First-principles data

| compound | space group | case | functional | result |
|---|---|---|---|---|
| Ag1 Sn2 | I4/mcm | - | HSE | DOS within ~0.2 eV of E_F 0.396 states/eV per atom |
| Cd1 Hg2 S3 Te1 Zn1 | Amm2 | - | HSE | atomic volume 27 Å3/atom |
| H5 K2 Na3 | C2/m | - | HSE | m_e* 0.55 mₑ |
| Ni1 Ru1 | Pm-3m | on the lattice of NiMn | r²SCAN | ⟨d_NN⟩ 2.528 angstrom; average distance from the Ru site to its 8 nearest neighbors 2.528 angstrom |